Computed values

## LiMoPO [Pmma]
r²SCAN results
ρ: 4.354 g/cm³
mean nearest-neighbour distance: 2.058 Å
unit cell dimension a: 5.850 Å
unit-cell parameter b: 3.109 Å
unit cell dimension c: 6.284 Å
average distance from the Mo site to its 2 nearest neighbors: 2.011 Å

## NaCl-type HgSe, started as I4/mmm
r²SCAN results
ρ: 9.833 g/cm³
mean nearest-neighbour distance: 2.869 Å
unit cell dimension a: 5.737 Å
shortest Hg–X distance (X any atom): 2.869 Å
observed: HgSe (tiemannite, F-43m): density 8.266 g/cm³

## Zn<sub>3</sub>Pt<sub>5</sub> [R-3m, rhombohedral]
r²SCAN results
ρ: 16.59 g/cm³
mean nearest-neighbour distance: 2.733 Å
unit cell dimension a: 5.523 Å
unit cell dimension c: 13.32 Å
average distance from the Zn site to its 12 nearest neighbors: 2.747 Å

## Bi<sub>3</sub>Tl<sub>4</sub>Sb [I4/mmm, tetragonal]
PBEsol results
ρ: 10.97 g/cm³
mean nearest-neighbour distance: 3.341 Å
unit cell dimension a: 6.682 Å
unit cell dimension c: 10.62 Å
average distance from the Tl site to its 12 nearest neighbors: 3.482 Å

## Au<sub>2</sub>Co<sub>7</sub> [P-31m, trigonal]
PBEsol results
ρ: 12.36 g/cm³
mean nearest-neighbour distance: 2.437 Å
unit cell dimension a: 4.484 Å
unit cell dimension c: 6.221 Å
average distance from the Co site to its 12 nearest neighbors: 2.560 Å

## Cd<sub>3</sub>Pb<sub>2</sub>SeTe<sub>4</sub> [I4mm, tetragonal]
r²SCAN results
ρ: 7.425 g/cm³
mean nearest-neighbour distance: 2.959 Å
unit cell dimension a: 4.430 Å
unit cell dimension c: 30.56 Å
mean radius of the first coordination shell around the cadmium site: 3.049 Å

## Cu5Ga [Cmmm]
PBEsol results
ρ: 9.094 g/cm³
mean nearest-neighbour distance: 2.532 Å
unit cell dimension a: 3.604 Å
unit-cell parameter b: 10.80 Å
unit cell dimension c: 3.637 Å
mean radius of the first coordination shell around the copper site: 2.647 Å

## HfZr2Si2 [P3m1]
r²SCAN results
ρ: 6.366 g/cm³
mean nearest-neighbour distance: 2.606 Å
unit cell dimension a: 3.714 Å
unit cell dimension c: 18.21 Å
average distance from the Si site to its 6 nearest neighbors: 2.628 Å

## UAs [P6<sub>3</sub>/mmc, hexagonal]
PBEsol results
ρ: 8.951 g/cm³
mean nearest-neighbour distance: 2.800 Å
unit cell dimension a: 4.849 Å
unit cell dimension c: 5.702 Å
shortest U–X distance (X any atom): 2.800 Å
observed: UAs (face-centred cubic, Fm-3m): density 10.77 g/cm³

## AuAgNa<sub>2</sub>Te<sub>2</sub> [Pmmn, orthorhombic]
r²SCAN results
ρ: 6.302 g/cm³
mean nearest-neighbour distance: 2.922 Å

## Cu<sub>2</sub>MoZr<sub>5</sub> [I4/mmm, tetragonal]
r²SCAN results
ρ: 7.464 g/cm³
mean nearest-neighbour distance: 2.885 Å
unit cell dimension a: 4.804 Å
unit cell dimension c: 13.09 Å
average distance from the Zr site to its 14 nearest neighbors: 3.102 Å

## Pd<sub>6</sub>AuCu<sub>3</sub> [C2, monoclinic]
r²SCAN results
ρ: 11.90 g/cm³
mean nearest-neighbour distance: 2.683 Å
unit cell dimension a: 4.691 Å
unit-cell parameter b: 13.76 Å
unit cell dimension c: 4.686 Å
interaxial angle β in the conventional cell: 108.8 degrees

## C₁₀H₈BrAs₃O₂ [P2₁/m, No. 11]
r²SCAN+D3(BJ) results
ρ: 2.485 g/cm³
mean nearest-neighbour distance: 1.302 Å
unit cell dimension a: 7.691 Å
unit cell dimension c: 12.05 Å
interaxial angle β in the conventional cell: 100.4 degrees
mean radius of the first coordination shell around the arsenic site: 1.805 Å

## AlCu<sub>3</sub>Ni<sub>3</sub>Ag [R3m, rhombohedral]
r²SCAN results
ρ: 8.674 g/cm³
mean nearest-neighbour distance: 2.423 Å
unit cell dimension a: 4.067 Å
unit cell dimension c: 20.11 Å
average distance from the Ag site to its 14 nearest neighbors: 2.688 Å

## ordered SnS<sub>0.4</sub>Se<sub>0.4</sub>Te<sub>0.2</sub> [R3m, rhombohedral], -0.8% biaxial strain in the (10-10) plane
HSE06 results
remark: doubtful: the cells may differ in a second way, such as a distortion that only some of them made, so their differences needn't come from the stated change
ρ: 5.689 g/cm³
mean nearest-neighbour distance: 2.830 Å
minimum first-shell distance around S: 2.752 Å
d<sub>max</sub> from S to its first coordination shell: 3.203 Å
strain perpendicular to the (10-10) plane: 2.276 %

## Cs<sub>2</sub>Ge<sub>2</sub>Se<sub>5</sub> [P2<sub>1</sub>/c, monoclinic]
HSE06 results
ρ: 3.699 g/cm³
mean nearest-neighbour distance: 2.606 Å
unit cell dimension a: 10.53 Å
unit-cell parameter b: 10.84 Å
unit cell dimension c: 25.41 Å
interaxial angle β in the conventional cell: 93.87 degrees
observed: Cs2Ge2Se5 (monoclinic): density 4.26 g/cm³ (calculated from X-ray cell)